Computed values

1. monoclinic Co(SO4)2 in C2/m, #12: r²SCAN+U+rVV10 3d-projected electron count per Co site in the occupied bands 7.0, centroid of the occupied Co 3d PDOS (E_VBM = 0) -3.43 eV, 3p-projected electron count per S site in the occupied bands 1.2, centroid of the occupied S 3p PDOS (E_VBM = 0) -6.00 eV, 2p-projected electron count per O site in the occupied bands 4.7, centroid of the occupied O 2p PDOS (E_VBM = 0) -2.97 eV
2. monoclinic C10H2I2O2S2 in P2_1/c, #14: r²SCAN+rVV10 2p-projected electron count per C site in the occupied bands 2.5, centroid of the occupied C 2p PDOS (E_VBM = 0) -5.21 eV, 1s-projected electron count per H site in the occupied bands 0.6, centroid of the occupied H 1s PDOS (E_VBM = 0) -6.54 eV, 2p-projected electron count per O site in the occupied bands 4.6, centroid of the occupied O 2p PDOS (E_VBM = 0) -3.74 eV
3. Cr2Mn4Zn3C3 in C2/c: DFT-r2SCAN 2p-projected electron count per C site in the occupied bands 3.4, EF-referenced center of mass of the occupied C 2p partial DOS -4.70 eV
4. Pb3US6 in P21/c: r²SCAN+rVV10 3p-projected electron count per S site in the occupied bands 4.5, centroid of the occupied S 3p PDOS (E_VBM = 0) -2.25 eV